First-principles data

LAK on r²SCAN geometries run on amorphous 1:4:1 indium-gallium-zinc oxide, Ga atom (bonded to 4 O at 1.81 to 1.87 Å), defect-free, quenched sample 4 (remark: such values missed their lab check; a learned potential made the glass; the sign means little, as η is near 1) finished: ⁷¹Ga quadrupolar coupling constant C_Q = -13.6 MHz
LAK on r²SCAN geometries run on a-GaZnO (Ga:Zn = 5:1), Ga atom (bonded to 4 O; 3.28 Å from the defect) at interstitial H (charge -1; as H on metal; nearest metals Ga at 1.5 Å, Zn at 2.0 Å, Ga at 3.0 Å, Ga at 3.3 Å and Ga at 3.3 Å) (remark: such values missed their lab check; a learned potential made the glass; usually not the lowest form at this charge; includes a lasting rearrangement of the glass) finished: ⁷¹Ga quadrupolar coupling constant C_Q = 11.7 MHz
r²SCAN with semicore states run on amorphous Ga2O3 (a-Ga2O3), Ga atom (bonded to 4 O at 1.82 to 1.85 Å), defect-free, quenched sample 6 (remark: such values missed their lab check; a learned potential made the glass) finished: ⁷¹Ga quadrupolar coupling constant C_Q = -18.0 MHz
LAK on r²SCAN geometries run on a-GaZnO (Ga:Zn = 1:1), Ga atom (bonded to 4 O at 1.84 to 1.87 Å) (the lower in coupling of 2 such), defect-free, quenched sample 6 (remark: such values missed their lab check; a learned potential made the glass) finished: ⁷¹Ga quadrupolar coupling constant C_Q = -11.5 MHz
LAK on r²SCAN geometries run on a-InGaO (In:Ga = 1:2), Ga atom (neighbours O at 1.86, 1.87 and 1.89 Å; H at 1.52 Å; nearest metal Ga at 3.03 Å; 1.52 Å from the defect) at an O vacancy holding one H (charge -1; as H on metal; the missing O was bonded to 3 Ga; nearest metals Ga at 2.0 Å, Ga at 2.0 Å, Ga at 2.6 Å, In at 3.2 Å and Ga at 3.3 Å) (remark: such values missed their lab check; a learned potential made the glass; metals trap two of the electrons, and in HSE06 such forms are almost never as stable as charge +1) finished: ⁷¹Ga quadrupolar coupling constant C_Q = -27.9 MHz, EFG asymmetry parameter η = 0.07
LAK on r²SCAN geometries run on a-GaZnO (Ga:Zn = 2:1), Ga atom (neighbours O at 1.86, 1.88 and 1.94 Å; H at 1.56 Å; nearest metal Ga at 3.13 Å; 1.56 Å from the defect) at an O vacancy holding one H (charge -1; as H on metal; the missing O was bonded to 3 Ga; nearest metals Ga at 1.5 Å, Ga at 1.7 Å, Ga at 2.1 Å, Zn at 3.6 Å and Ga at 3.6 Å) (remark: such values missed their lab check; a learned potential made the glass; metals trap two of the electrons) finished: ⁷¹Ga quadrupolar coupling constant C_Q = 29.2 MHz, EFG asymmetry parameter η = 0.87
HSE06 on r²SCAN geometries run on amorphous In-Ga oxide (In:Ga = 1:5), Ga atom (bonded to 4 O; to 5 O without the defect; 3.80 Å from the defect) at interstitial H (charge -1; as a hydroxyl; nearest metals Ga at 2.6 Å, Ga at 2.7 Å, Ga at 2.8 Å, Ga at 2.9 Å and Ga at 3.0 Å) (remark: such values missed their lab check; a learned potential made the glass; metals trap two of the electrons, and in HSE06 such forms are almost never as stable as charge +1; includes a lasting rearrangement of the glass) finished: ⁷¹Ga quadrupolar coupling constant C_Q = 33.4 MHz